| Compound | Symmetry | Case | Functional | Result |
|---|---|---|---|---|
| CaRb4Sb2 | R-3m, rhombohedral | - | r2SCAN+rVV10 | ε(0) 10.7 |
| BiIMnSe2 | C2/m, monoclinic | - | r2SCAN+rVV10 | ΔHf -0.66 eV per atom |
| BiGaTl | P63/mmc, hexagonal | - | r2SCAN meta-GGA | total magnetic moment per atom 0.00 μB/atom |
| LiO9ReV2 | P4/n, tetragonal | - | r2SCAN meta-GGA | V/N 14.1 Å3/atom |
| Co2NbSi2 | I4/mmm, tetragonal | - | phonons alone in PBEsol, at 300 K | electronic mean free path ℓ at T = 300 K 9.1 nm |
| YRu2P2 | I4/mmm | - | GGA-PBEsol | ΔHf -1.12 eV per atom |
| AsHgO4Zn | C2/m, monoclinic | - | r2SCAN+rVV10 | crystal density 6.02 g/cm^3; energy relative to competing phases 41 meV per atom; E_coh 3.67 eV per atom |
| GeNb2Te4 | P21/c, monoclinic | orbitals: Ge Nb Te | r2SCAN+rVV10 | theoretical smallest direct bandgap minus fundamental bandgap of an isolated layer 0.09 eV; ionisation energy of a free-standing layer 4.84 eV; vacuum level difference across the freestanding monolayer 0.00 eV; theoretical Eg(monolayer) − Eg(bulk) 0.47 eV; areal magnetization of an isolated monolayer 0 μB per nm² |
| Ru3Si2Th | P6/mmm, hexagonal | - | r2SCAN meta-GGA | crystal density 10.00 g/cm^3; energy relative to competing phases 56 meV per atom; E_coh 6.47 eV per atom; DOS at the Fermi level 0.52 per eV per atom |
| F6KSr3 | R-3m, rhombohedral | - | rev-vdW-DF2 | crystal density 3.42 g/cm^3; energy relative to competing phases 66 meV per atom; DOS at the Fermi level 0.07 per eV per atom |
| ordered Mg0.5Zn0.5Ag | Fm-3m, cubic | - | anisotropic Eliashberg theory in PBEsol | Tc (aniso. Eliashberg) 0.0 K |
| BaC4O4 | I4/mcm, tetragonal | - | r2SCAN meta-GGA | crystal density 3.29 g/cm^3; energy relative to competing phases 320 meV per atom; E_coh 6.14 eV per atom |